DFT results

| Crystal | System | Method | Remark | Result |
|---|---|---|---|---|
| Si(111) surface with each topmost Si atom bonded to one H atom | etch step (*Si)SiI3 + H2O(g) → *SiH + SiI3(OH)(g) (H2O breaking the last Si-Si back bond), computational cell spanning 1.15 nm² in the surface plane | HSE06-D3(BJ)//r²SCAN+rVV10 | not checked against measurements | initial-state adsorption energy E_ad (negative for binding) -0.21 eV; overall reaction energy (isolated reactants to isolated products) 0.03 eV; final-state energy relative to the separated reactants (products still adsorbed) -0.56 eV; energy required to desorb the volatile reaction product 0.59 eV |
| OH-terminated a-SiO2, 4.1 OH/nm² | etch step (*O)2SiF2 + HCl(g) → (*O)SiClF2 + *OH (HCl breaking the Si-O back bond), bonded neighbors of one Si in the initial state: F (1.58 Å), F (1.58 Å), O (1.59 Å), O (1.61 Å), lateral cell area 1.45 nm² | RPBE//r²SCAN+rVV10 | not checked against measurements; one patch of a glass that a learned potential made; one site of one small amorphous model; the reference surface relaxed to a lower form; the surface is metastable, as it has a lower form | binding energy of the reactant on the surface before reaction (negative if bound) -0.05 eV; reaction energy with the separated reactants as the zero of energy 0.59 eV; minimum ΔE_rxn over the sites sampled (separated reactants → product) -0.09 eV |